Compound, Symmetry, System, Theory, Remark, Result
clean TiN(100) vs. a-SiO2 with 4.1 OH/nm², -, "initial uptake of trichloro(cyclopentadienyl)hafnium with no inhibitor, gas-phase precursor at a pressure of 10 Pa", transition-state theory on rev-vdW-DF2//r2SCAN+rVV10 (no better than guessing on published processes), "this method missed its lab check on sticking probabilities; first steps on ideal surfaces, not a film's selectivity; one patch of a glass that a learned potential made; the slab has a lower form; this approach missed its lab check on selectivity; uptake on SiO2 may be too low; uptake on TiN(100) may be too high", log₁₀ of the uptake-rate ratio of TiN(100) to SiO2 at 150 °C 2.3; log₁₀ of the uptake-rate ratio of TiN(100) to SiO2 at 250 °C 3.1
Ir(CH2CHCH2)2 on Ir(111), -, -, rev-vdW-DF2, -, Bader net charge Q_ads -0.06 e; adsorption-induced work function shift Δφ for a surface area of 1.03 nm² per adsorbate -1.21 eV; highest harmonic wavenumber of the adsorbate 3081 1/cm
quartz (silicon(IV) oxide), "P3_221, #154", "diffusion of interstitial Na, path: the lowest for long-range travel along one line, charge +1", DFT-PBEsol, not checked against measurements, "lowest eigenvalue of the saddle-point elastic dipole tensor relative to the orientation-averaged ground state (positive for lattice expansion) -2.1 eV; intermediate principal value of the saddle-point elastic dipole tensor relative to the orientation-averaged ground state (positive = expansive) 0.3 eV; highest principal value of the activation elastic dipole tensor (saddle point minus orientation-averaged ground state, positive for expansion) 2.5 eV"
InGaZnO4, P2/m, "Re on Ga's site, with its cations ordered, net spin 2 μB at charge +2 and 3 μB at charge +1", HISS, such values missed their lab check, "vertical defect-to-conduction-band transition energy, initial charge +1 2.40 eV; vertical emission energy for radiative capture of a hole by the defect in charge state +1 1.65 eV"
"(Dy + Ta)-doped rutile TiO2 (8-f.u. cell, Ti sites substituted with 1 Dy and 1 Ta)", -, "energetically most favorable arrangement found, stress-free monoclinic cell (Cm), referred to ideal rutile axes with a ≤ b", DFT (LDA), "not checked against measurements; the cell is polar, so this may be a frozen ferroelectric's response; its symmetry isn't settled; undoped rutile TiO2 comes out much too soft; includes local shifts around the defects", polarization estimated from nominal ionic charges 3.1 μC/cm²
neutral Zr atom interacting with a neutral Mo atom in vacuum, -, "energies in the center-of-mass system, collision at zero impact parameter, lowest state found", scalar-relativistic ωB97M-V, not checked against measurements, r_min at 1000 eV 0.661 Å; r_min at 3000 eV 0.4703 Å
"In-Ga-Zn oxide (amorphous, 1:1:2 metal atomic ratio)", -, "Zn atom (bonded to 5 O at 1.93 to 2.24 Å), pristine, quenched model 4", DFT (r2SCAN), such values missed their lab check; a learned potential made the glass, ⁶⁷Zn NQCC (C_Q) 34.5 MHz; asymmetry ηQ of the quadrupole coupling tensor 0.51
amorphous In-Ga-Zn oxide (In:Ga:Zn = 3:1:1), -, "Zn atom (bonded to 4 O; 3.91 Å from the defect) at an O vacancy (charge 0; the missing O was bonded to 2 In and 1 Zn; nearest metals In at 2.0 Å, Zn at 2.1 Å, In at 2.6 Å, In at 2.7 Å and Ga at 3.4 Å)", DFT (r2SCAN), such values missed their lab check; a learned potential made the glass; it may ionize in a larger cell, ⁶⁷Zn NQCC (C_Q) 16.3 MHz; asymmetry ηQ of the quadrupole coupling tensor 0.59
"CH2NH(ads) → CH2(ads) + NH(ads) on δ-Ni2Si(100) with Ni termination, axes b < a < c", -, -, rev-vdW-DF2, not checked against measurements, reaction energy with each species adsorbed separately 0.25 eV
Mo-O bond breaking by Cl⁻(aq) in MoO3 modeled as a MoO2(OH)-OMoO2OH cluster, -, "3 added explicit waters, c(etchant) = 1 mol/L, via initial addition of the new group to the metal", r2SCAN-D4/SMD//B3LYP-D4, "this method missed its lab check; the vibrations don't confirm a saddle; includes the metal's uptake of water; the metal may hold too few waters; forms with a further bridge, which can be much lower, were left out", Gibbs free energy of TS2 (Mo–O bond cleavage) relative to the separated reactants at 25 °C -1.6 kJ/mol
free-standing (101) slab of polar orthorhombic (Pca21) ZrO2 with 8 cation layers, -, "polar axis along c, 1×2 cell, F⁻ adsorption on the positive face and F-for-O substitution on the negative face, 3 of each per 74 Å² cell", r2SCAN+rVV10, not checked against measurements, "(d_1,2 − d_bulk)/d_bulk for cation planes numbered from the +P face -11.2 %; (d_2,3 − d_bulk)/d_bulk for cation planes numbered from the +P face 3.7 %; (d_3,4 − d_bulk)/d_bulk for cation planes numbered from the +P face -4.0 %; (d_4,5 − d_bulk)/d_bulk for cation planes numbered from the +P face 1.5 %; (d_5,6 − d_bulk)/d_bulk for cation planes numbered from the +P face -2.3 %; (d_6,7 − d_bulk)/d_bulk for cation planes numbered from the +P face 3.4 %"
organosilicate glass (SiCOH) with CH2 as a quarter of its bridges (modelled as Si32C16O48H32), -, "reaction Si-C + H2 → Si-H + H-C of one molecule with one Si-C bond, at one 1.86 Å bond picked as typical, with the attacked Si bonded to 2 O and 2 C, and the leaving C to 2 H and 2 Si at angles of 107°, 110° and 115° to the bond, with the molecule beside it, before it reacts", r2SCAN+rVV10, the glass is a bond-switching model, Si–C distance (attacked atom to leaving atom) 1.86 Å; distance between the attacked Si and the attacking H of the molecule 3.93 Å; H···H distance (attacking atom of the molecule to transferred atom) 0.74 Å; distance between the leaving-group carbon and the transferring hydrogen 3.71 Å
neutral Ag atom interacting with a neutral Te atom in vacuum, -, "interaction energy as a fraction of the bare internuclear repulsion, lowest state identified", scalar-relativistic r2SCAN, not checked against measurements, V(r)/[Z₁Z₂e²/(4πε₀r)] at a separation of 2.4 Å -0.000138
monoclinic HfO2, P21/c, "Sr on Hf's site, net spin 2 μB at charge +2 and 1 μB at charge +1, in a metastable form at charge +1", hybrid DFT (HSE06), "the host also self-traps holes; from an extrapolated curve; such barriers missed their lab check, and real ones can be far lower", "Marcus hole-capture barrier, q = +1 0.13 eV"
transfer of one oxygen atom from adsorbed MoO(acac) to the Mo(321) surface to leave adsorbed Mo(acac), -, acac: acetylacetonate, optB88-vdW//rev-vdW-DF2, "the same calculation in rev-vdW-DF2 missed its lab check; the barrier may be far too high, as the path may not begin at the reactant's lowest pose", activation barrier relative to the adsorbed reactant 1.26 eV
indium monophosphide, -, "Au replacing In (Au_{In}), q = -2, defect density 1×10²⁰ cm⁻³, RTA at 300 K, without phonon-carrier scattering", PBEsol (partly with r2SCAN force constants) + T-matrix and Boltzmann transport, the same calculation in r2SCAN missed its lab check on dopants that give free carriers; the defect's scattering is probably a little low, phonon frequency at 50% cumulative lattice thermal conductivity 0.97 THz; phonon mean-free-path threshold below which 50% of heat conduction occurs 260 nm